Ga2NbMg [P4/mmm, No. 123] was studied in r2SCAN+rVV10, where its N(E) within ~0.4 eV of EF equals 0.470 states/eV per atom.